First-principles data

α-Al2O3 in R-3c, Ge on Al's site next to a vacancy of O, charge 0, spin 1/2, about C1 symmetry, nucleus: O with 4 Al at 1.85 to 1.97 Å, 3.91 Å from the atom with the most spin
functional: HSE06
¹⁷O isotropic hyperfine coupling constant: -51.6 MHz
anisotropic ¹⁷O hyperfine coupling constant b (A∥ = a + 2b): -5.26 MHz
nuclear quadrupole coupling constant of ¹⁷O: 2.61 MHz
ηQ: 0.58
Voronoi spin population of the atom: 0.039 electrons
s-orbital spin population in the atom's PAW sphere: 0.006 electrons